Computed values

Task: estimate the HSE06 result for an interstitial O2 molecule in amorphous In-Ga-Zn oxide (In:Ga:Zn = 1:2:1) (Fermi level at the conduction band minimum, against O2 gas) (remark: a learned potential made the glass; not checked against measurements, and a related check on crystals missed; without dispersion).
Answer: standard deviation over sites beside voids of the formation energy (charge 0) 0.37 eV, standard deviation over sites beside voids of the formation energy (charge -1) 0.39 eV and standard deviation over sites beside voids of the formation energy (charge -2) 0.42 eV

Task: estimate the LDA result for tetragonal Hf0.5Zr0.5O2 (P42/nmc) (clamped to the polar phase's (101) plane at +1% biaxial strain, in its own lowest orientation, one quasi-random Hf16Zr16O64 cell) (remark: not checked against measurements).
Answer: shortest edge of the pseudocubic cell 5.023 Å, middle edge of the pseudocubic cell 5.047 Å and longest edge of the pseudocubic cell 5.125 Å